Simulation summary

| formula | symmetry | system | theory | remark | result |
|---|---|---|---|---|---|
| C on Si's site near the interface of nitrided SiO2 on the polar faces of 4H-SiC | - | 5.8 Å into the 4H-SiC from interface 1, the Si face, (0001), of 4H-SiC against nitrided SiO2, at a site bonded to 4 C | HSE06 | one site in one model; one charge is only metastable; this method missed its lab check | 0/-2 trap level above the valence band edge of 4H-SiC 3.40 eV; 0/-2 transition level below the CBM of 4H-SiC -0.27 eV; trap energy E<sub>T</sub> − E<sub>V</sub> for the 0/-2 transition, with respect to the a-SiO<sub>2</sub> valence band 5.89 eV; energy from the 0/-2 transition level up to the amorphous SiO<sub>2</sub> CBM 1.58 eV; -1/-2 trap level above the valence band edge of 4H-SiC 3.33 eV; -1/-2 transition level below the CBM of 4H-SiC -0.19 eV |
| a-InGaZnO<sub>4</sub> (cooling rate 270 K/ps) | - | Zn atom (bonded to 4 O; 2.44 Å from the defect) at interstitial H (charge +1; as a hydroxyl; nearest metals Zn at 2.4 Å, Zn at 2.6 Å, In at 2.7 Å, Ga at 3.0 Å and In at 3.0 Å) | LAK on r2SCAN geometries | such values missed their lab check; a learned potential made the glass; includes a lasting rearrangement of the glass | C_Q(⁶⁷Zn) 19.9 MHz |
| iron–iridium neutral-atom pair in isolation | - | lowest-energy electronic solution found | scalar-relativistic r2SCAN | - | HOMO level at 0.3 Å separation -6.01 eV; HOMO level at 0.35 Å separation -6.20 eV; HOMO level at 0.4 Å separation -4.82 eV; HOMO level at 0.45 Å separation -4.69 eV; HOMO level at 0.5 Å separation -4.47 eV; HOMO level at 0.6 Å separation -4.47 eV |
| gas-phase dissociative electron attachment e⁻ + BMe2(NHtBu) → BMe(NHtBu) + CH3⁻ | - | - | ωB97M-V//ωB97X-D3(BJ) | not checked against measurements | thermochemical threshold E<sub>th</sub>(0 K) 4.33 eV |
| substrate-free HfO<sub>2</sub> film with a thickness of 8 cation layers, cut parallel to the (010) plane of the polar Pca21 crystal | - | bare slab, in-plane cell relaxed, areas taken before relaxation, polar axis [001] | one-shot HSE06 on r2SCAN+rVV10 orbitals and geometries | not checked against measurements | surface formation energy (mean of both faces) 1.92 J/m2; total energy relative to the bulk m-phase (P21/c) 465.6 meV per cation; relative energy of the parent bulk polymorph, referenced to bulk monoclinic P21/c 71.9 meV per cation |
| amorphous SiO<sub>2</sub> film surface with an areal OH density of 4.1/nm² | - | bis(tert-butylimido)bis(dimethylamido)molybdenum adsorbed, surface cell area 1.45 nm², p = 10 Pa | transition-state theory on HSE06-D3(BJ)//r2SCAN+rVV10 | not checked against measurements; one patch of a glass that a learned potential made; the slab has a lower form | log10(θ) at adsorption-desorption equilibrium for the intact molecule, 250 °C, reactions ignored -4.2 |
| the reaction CO* → C* + O* on Mo(110) precovered with 8.9 C per nm² | - | 1.12 nm² cell | harmonic transition-state theory on optB88-vdW//rev-vdW-DF2 | the same calculation in rev-vdW-DF2 missed its lab check on clean surfaces' barriers; the surface itself rearranges; the layer rearranges into a higher form than its reference, and a lower one may exist; the layer has a lower arrangement that the search missed; may include a further rebuilding of the surface | log10(k<sub>f</sub>/s⁻¹) at 200 °C 5.3; log10(k<sub>f</sub>/s⁻¹) at 300 °C 6.6; log10(k<sub>f</sub>/s⁻¹) at 400 °C 7.6; lg(k<sub>rev</sub>/s⁻¹) at 300 °C, site-normalised, unit coverages -8.1 |
| reaction Pt(acac)* + H* → Pt* + Hacac* on Pt(111) | - | Hacac: acetylacetone (enol), acac: acetylacetonate | harmonic transition-state theory on rev-vdW-DF2 | this method missed its lab check on barriers; the saddle is only one stage's, and another may be higher; DFT didn't follow the whole path | lg(k<sub>f</sub>/s⁻¹) at 200 °C, site-normalised, unit coverages 4.8; lg(k<sub>f</sub>/s⁻¹) at 300 °C, site-normalised, unit coverages 5.9; lg(k<sub>f</sub>/s⁻¹) at 400 °C, site-normalised, unit coverages 6.7; lg(k<sub>rev</sub>/s⁻¹) at 300 °C, site-normalised, unit coverages 11.0 |
| a-Si<sub>3</sub>N<sub>4</sub> surface bearing 4.3 NH<sub>2</sub> groups and 4.3 NH groups per nm² | - | reaction N-H* + Mo(NMe2)4 → N-Mo(NMe2)3* + HNMe2 (Mo(NMe2)4 = tetrakis(dimethylamido)molybdenum), 1.16 nm² of surface per supercell | optB88-vdW//r2SCAN+rVV10 | r2SCAN+rVV10 missed its lab check on barriers; its edge-sharing tetrahedra may be unusually reactive; one patch of a glass that a learned potential made; the slab has a lower form | apparent barrier (transition state vs. separated reactants) -0.28 eV |
| HiPr-amd adsorbed on Al/Ni-terminated NiAl(110) | - | HiPr-amd: N,N'-diisopropylacetamidine | r2SCAN+rVV10//rev-vdW-DF2 | the same calculation in rev-vdW-DF2 missed its lab check on binding energies | ΔG of adsorption at 200 °C and a pressure of 10 Pa, harmonic adsorbate model 0.00 eV; ΔG of adsorption at 300 °C and a pressure of 10 Pa, harmonic adsorbate model 0.30 eV; ΔG of adsorption at 400 °C and a pressure of 10 Pa, harmonic adsorbate model 0.60 eV |
| bare W(110) slab | - | reaction HfCl4 → HfCl3* + Cl* at a full inhibitor layer of p-toluidine (bound by toluidine → C7H8N* + ½ H2; 2.0 per nm²), 1.48 nm² of surface per supercell | r2SCAN+rVV10 | not checked against measurements | reaction energy from the separated reactants to the adsorbed products -0.81 eV |
| otherwise H-passivated (111) surface of Si | - | loss peak (mostly the Si-H stretch of SiH bonded to three Si) in the infrared difference spectrum (after less before, reacting groups only, field normal to the surface, 20 cm-1 line width) of the step SiH2Cl2(g) → SiHCl2* + H* (at two neighbouring top atoms (bare Si and bare Si)), computational cell 1.2 nm² in area | r2SCAN+rVV10 | not checked against measurements; this method's intensities are noisy on Si and Ge, and weak ones by twofold or more; the product may have lower forms | IR intensity loss per cell (equivalent single line of the same peak height) 26 km/mol |
| gas-phase dissociation GeMe3(OtBu) → GeMe2(OtBu) + CH3 | - | - | r2SCAN-D4//ωB97X-D3(BJ) | not checked against measurements | energy required to break the bond at T = 0 K 3.07 eV |
| Fe5 cluster on Ru(0001) | - | lowest-energy isomer identified, without surface reaction | r2SCAN+rVV10 | this method missed its lab check; its magnetic state differs between methods | energy gain per atom on clustering of isolated adatoms (positive if clustering is favourable) 0.17 eV; E<sub>f</sub>/atom, referenced to the bulk metal 0.35 eV; cohesive energy per atom of the adsorbed cluster, including its bonding to the surface, vs. free atoms (positive = bound) 4.53 eV; dissociation energy into adsorbed 3-atom and 2-atom clusters 0.45 eV |
| free-standing (001)-oriented anatase TiO<sub>2</sub> film (I41/amd, 6 cation layers thick) | - | (2×2) surface cell of 57 Å², 3 HF adsorbed per side | r2SCAN+rVV10 | not checked against measurements; sensitive to the arrangement of H; the k-mesh can miss a band edge | bulk-referenced electron affinity (average of the two surfaces) 5.25 eV |
| β-Ga2O3 | C2/m | C on Ga's site, tetrahedral Ga site, charge +1, C relaxed off the site, no free-carrier scattering, 1e20 defects/cm³, averaged over directions | HSE06 (partly with r2SCAN force constants) + T-matrix and Boltzmann transport | the same calculation in r2SCAN missed its lab check on dopants that give free carriers; the defect's scattering is probably a little low | κ<sub>ph</sub> at T = 200 K 19.7 W/(m K); κ<sub>ph</sub> at T = 400 K 9.97 W/(m K); κ<sub>ph</sub> at T = 600 K 6.83 W/(m K) |
| near-surface B out-diffusion in Ta(110) | - | B coverage 1.6 nm⁻², lowest-energy subsurface site (depth ≤ 2.15 Å) → lowest-energy adsorption site | r2SCAN+rVV10 on rescaled rev-vdW-DF2 geometries | not checked against measurements | energy barrier for the entire pathway, neglecting zero-point vibrational energy 1.07 eV |
| LaAuGe | #186 | relaxed using the r2SCAN functional | LAK | - | average Fermi velocity 4.18 ×10⁵ m/s |
| dissociation of adsorbed SiHCl<sub>2</sub> into adsorbed SiCl<sub>2</sub> and H on Mo/Si-terminated tetragonal MoSi<sub>2</sub>(110) | - | - | rev-vdW-DF2 | this method missed its lab check | activation energy (E<sub>a</sub>) relative to the adsorbed reactant state 0.41 eV |
| the aqueous cleavage of the Si-O bond of C8H24O4Si4 (SMILES C[Si]1(C)O[Si](C)(C)O[Si:1](C)(C)[O:2][Si](C)(C)O1, between its mapped atoms) by OH⁻ | - | 3 further explicit waters, etchant at 1 mol/L, associative path | LC-ωPBE-D3(BJ)/SMD//B3LYP-D4 | this method missed its lab check | Gibbs free energy barrier at 25 °C (largest rise from the reactants or any preceding minimum) 95.4 kJ/mol; decadic logarithm of the Eyring–Polanyi rate per bond in s⁻¹ at 25 °C with etchant at 1 mol dm⁻³ -3.9 |
| gas-phase ion-pair dissociation e⁻ + CH<sub>2</sub>I<sub>2</sub> → CHI<sub>2</sub>⁺ + H⁻ + e⁻ | - | - | r2SCAN-D4//ωB97X-D3(BJ) | not checked against measurements | thermochemical threshold E<sub>th</sub>(0 K) 10.98 eV |
| silyl-transfer reaction MoCl<sub>4</sub> + SiH<sub>4</sub> → Mo(SiH<sub>3</sub>)Cl<sub>3</sub> + HCl in the gas phase | - | - | ωB97X-D3(BJ) | - | first reactant's reacting Mo–Cl bond length 2.22 angstrom; MBO of the reacting Mo–Cl bond in reactant 1 1.12; Hirshfeld charge q_Mo in reactant 1 0.61 e; r(H-Si) for the reacting bond of reactant 2 1.48 angstrom; second-reactant Mayer bond order for the H–Si bond that undergoes reaction 0.96 |
| Mg-decorated Σ13 [001](320) symmetrical tilt boundary in fcc copper | - | solute in place of Cu, solute density per area 4.34 nm⁻² | r2SCAN + Landauer transport | this method missed its lab check on pure metals' clean boundaries; may not be converged | segregation-induced change in GB specific resistance 0.044 fΩ m²; resistance-area product 0.162 fΩ m²; average electron reflection coefficient 15.9 %; area-normalized Landauer conductance 0.9812 ×10¹⁵ S/m² |
| gas-phase reaction GaHCl2 → GaHCl + Cl | - | - | a collision-limit estimate on CCSD(T)//PBE0-D3(BJ) | not checked against measurements | log10 of the upper limit to the high-pressure-limit rate constant (s⁻¹) at 200 °C -29.7; log10 of the upper limit to the high-pressure-limit rate constant (s⁻¹) at 300 °C -21.6; log10 of the upper limit to the high-pressure-limit rate constant (s⁻¹) at 400 °C -15.9 |
| 2H-WSe<sub>2</sub> | - | defect pair of a P dopant on a Se site and H at an interstitial site, 2H polytype, at the measured lattice, charge 0, C3v symmetry, local vibrational mode: the 2nd highest of 4, a bend or wag of H across its bond to P, 2-fold degenerate | r2SCAN | - | deuterium isotopic shift Δν in the harmonic approximation (D substituted for the defect H) -164.2 cm-1; harmonic H/D frequency ratio with the defect's H replaced by D 1.345 |
| TaN | #187 | WC-type crystal, kept under 2 GPa isotropic triaxial tension, [1-100] shear on (0001), cell otherwise free to relax, stress and strain net of the hydrostatic preload | r2SCAN | - | stiffness of the softest long-wavelength acoustic mode at a shear strain of 14% 53.6 GPa |
| amorphous phase of In-Ga-Zn-O with 1:3:6 cation stoichiometry | - | Zn atom (bonded to 4 O; to 3 O without the defect; 3.42 Å from the defect) at an O vacancy (charge +2; the missing O was bonded to 1 Ga and 3 Zn; nearest metals Ga at 2.1 Å, Zn at 2.4 Å, Zn at 2.4 Å, Zn at 2.6 Å and Zn at 2.9 Å) | r2SCAN | such values missed their lab check; a learned potential made the glass; includes a lasting rearrangement of the glass | C_Q(⁶⁷Zn) 33.5 MHz; EFG asymmetry parameter η 0.82 |
| CoSi<sub>2</sub> | #225 | Zn dopant on a Co site | r2SCAN | - | relaxation volume in a 192-site supercell 7.2 Å³; d<sub>min</sub>(defect–Si) 2.44 angstrom; Bader charge of the Zn defect atom -0.50 e |
| [Zr(HPO<sub>4</sub>)(H<sub>2</sub>PO<sub>4</sub>)(OH)(H<sub>2</sub>O)<sub>4</sub>] in aqueous solution | - | pentagonal bipyramidal, singlet, ligand bound by 2 phosphoryl O, protonated at phosphoryl O ×3; ligand, in any protonation state: phosphate | B3LYP-D4/C-PCM with no outer waters | - | highest ν<sub>harm</sub> 3865 cm-1 |
| argutite (GeO<sub>2</sub>) | - | P dopant on a Ge site, defect charge of +1 | r2SCAN | - | on-site force constant of P along the softest direction 20.4 eV/Å²; middle eigenvalue of the on-site force-constant matrix of P 30.3 eV/Å²; largest eigenvalue of the on-site force-constant matrix of P 38.5 eV/Å² |
| hexagonal La2O3 | P-3m1 | Rh on La's site | r2SCAN with HSE06 band edges | - | minimum stable charge q<sub>min</sub> -4 e |
| decomposition of adsorbed CHCHC to adsorbed CHC and adsorbed CH on the Co(0001) surface | - | - | harmonic transition-state theory on optB88-vdW//rev-vdW-DF2 | the same calculation in rev-vdW-DF2 missed its lab check on barriers; the barrier may be too low, as DFT didn't follow the whole path | log10(k<sub>f</sub>/s⁻¹) at 200 °C 4.4; log10(k<sub>f</sub>/s⁻¹) at 300 °C 5.9; log10(k<sub>f</sub>/s⁻¹) at 400 °C 7.1; lg(k<sub>rev</sub>/s⁻¹) at 300 °C, site-normalised, unit coverages 4.6 |